First-principles data

According to PBEsol on HSE06 geometries, Ga on Al's site next to Mg on Al's site in α-Al2O3 (space group R-3c) (charge +2, spin 3/2, about C1 symmetry, nucleus: O with 4 Al at 1.87 to 2.02 Å, 4.47 Å from the atom with the most spin) has an a_iso(¹⁷O) of -4.16 MHz, a ¹⁷O dipolar hyperfine coupling T (A∥ = a_iso + 2T) of -8.58 MHz, a ¹⁷O CQ of -1.15 MHz and a spin density integrated over the atom's Voronoi cell of 0.158 electrons.
At the DD-PBE0 on HSE06 geometries level, tantalum replacing hafnium in o-HfO₂ (space group Pca2₁, no. 29) (charge -1, spin 1, about C1 symmetry, nucleus: O with 2 Hf at 2.08 Å and 1 Ta at 2.12 Å, 2.12 Å from the atom with the most spin) (remark: the electron may be partly the host's own) shows an a_iso(¹⁷O) of 3.72 MHz, a ¹⁷O dipolar hyperfine coupling T (A∥ = a_iso + 2T) of 1.16 MHz, a ¹⁷O CQ of 2.02 MHz and a spin density integrated over the atom's Voronoi cell of 0.068 electrons.